r2SCAN gives In3Al2P3Sb2 [Imm2] a longest Al–neighbour distance in the first coordination sphere of 2.638 Å.